Computed values

compound  space group  functional  formation energy [eV per atom]
MnAuCd  I4mm  DFT-r2SCAN  -0.19
DyAl$_3$C$_3$  R3m  r2SCAN+rVV10  -0.43